First-principles data

Within DFT (r2SCAN), NiTlCs₂F₆ (Fm3̄m, #225) is found to have a DOS near EF (about ±0.2 eV) of 0.222 states/eV per atom, a spin polarization ratio near the Fermi energy of 99.79 % and a maximum local spin moment of 1.229 μB.

Within DFT (PBEsol), Nb₂PbO₆ (R3, #146) (biaxial ε∥ = +1.5%, (0001) plane) is found to have a perpendicular strain ε⊥ along the (0001) normal of -0.051 %.